First-principles data

Crystal  Space group  Case  Method  Maximum host-atom displacement [Å]
Ni2AgAl3  #156  neutral vacancy on the aluminum sublattice (V_Al) (site 2 of 3), 24 atoms per supercell  r2SCAN  0.149